r2SCAN with semicore states run on amorphous phase of InGaZnO₄ (270 K/ps quench), Zn atom (bonded to 5 O at 1.95 to 2.31 Å), quenched, defect-free, sample ID 7 (remark: such values missed their lab check; a learned potential made the glass) finished: quadrupole coupling C_Q of ⁶⁷Zn = -14.4 MHz
HSE06 on r2SCAN geometries run on In-Ga-Zn oxide (amorphous, 2:1:1 metal atomic ratio), Zn atom (bonded to 3 O; to 4 O without the defect; 2.80 Å from the defect) at interstitial H (charge -1; as a hydroxyl; nearest metals In at 2.5 Å, In at 2.7 Å, Zn at 2.8 Å, Zn at 2.8 Å and In at 2.9 Å) (remark: such values missed their lab check; a learned potential made the glass; the structure isn't a minimum in HSE06; metals trap two of the electrons, and in HSE06 such forms are almost never as stable as charge +1; includes a lasting rearrangement of the glass) finished: quadrupole coupling C_Q of ⁶⁷Zn = 15.3 MHz